First-principles data

Calculations on BiScO3 (I4/mcm) with DFT-r2SCAN yield an enthalpy of formation of -2.4 eV per atom.

With optB86b-vdW, we obtain for ZrTe (#187) an enthalpy of formation of -0.9 eV per atom.

With MS2, we obtain for In₃GaAs₄ (#38) (remark: doubtful: it includes the strain energy of another functional's geometry) an enthalpy of formation of -0.2 eV per atom.

With DFT-PBE, we obtain for PdCo₂Ni (#25) an enthalpy of formation of 0.1 eV per atom.

Calculations on SnPb3Br8 (P-6m2) with rev-vdW-DF2 yield an enthalpy of formation of -1.0 eV per atom.

Calculations on Th2Zn17-type Sm₂Fe₁₅Ga₂ with DFT-PBE yield an enthalpy of formation of 0.0 eV per atom.

With DFT (LDA), we obtain for TiSiO₄ (#113) (remark: doubtful: it includes the strain energy of another functional's geometry) an enthalpy of formation of -3.3 eV per atom.

With DFT-r2SCAN, we obtain for YPbPSe (#123) (remark: doubtful: it includes the strain energy of another functional's geometry) an enthalpy of formation of -1.2 eV per atom.

Calculations on GaAl6As5Sb2 (R3m) with PET-MAD-S 1.6 (machine-learned potential) yield an enthalpy of formation of -0.5 eV per atom.

In the lab, LaN (Fm-3m) shows a formation enthalpy of -302 kJ/mol (rock salt). With DFT (LDA), we obtain for rock salt LaN an enthalpy of formation of -1.6 eV per atom.

Calculations on GaAlNP (Pmm2) with TPSS (remark: doubtful: it includes the strain energy of another functional's geometry) yield an enthalpy of formation of -0.5 eV per atom.

With DFT-r2SCAN, we obtain for YLuAl2O6 (P-3m1) (remark: doubtful: it includes the strain energy of another functional's geometry) an enthalpy of formation of -3.6 eV per atom.